Calculated properties

Task: estimate the transition-state theory on optB88-vdW//r2SCAN+rVV10 result for the reaction SiMe2Cl2 → C2H5Cl2Si* + H* (by C-H scission; SiMe2Cl2 = dichlorodimethylsilane) on clean Cu(111) surface (at a gas pressure of 10 Pa, in a 0.88 nm² simulation cell) (remark: r2SCAN+rVV10 missed its lab check on sticking probabilities; with estimated vibrations).
Answer: log10[k(250 °C)/s⁻¹] for the adsorbed precursor state reacting -2.2

Task: estimate the transition-state theory on optB88-vdW//r2SCAN+rVV10 result for the reaction HfCl4 → HfCl3* + Cl* at a full inhibitor layer of methanesulfonic acid (bound by MeSO3H → CH3SO3* + ½ H2; 5.7 per nm²), less one molecule per cell, on clean Ru(0001) surface (at a gas pressure of 10 Pa, in a 1.57 nm² simulation cell) (remark: not checked against measurements; a lower path may exist; an inhibitor lifts off the surface, over an unknown barrier; from a constrained structure, not a true saddle; includes a rearrangement of the surface; the inhibitors move aside, over an unknown barrier; the top may be a constrained point on the way into the layer; with estimated vibrations).
Answer: log10[k(250 °C)/s⁻¹] for the adsorbed precursor state reacting -0.6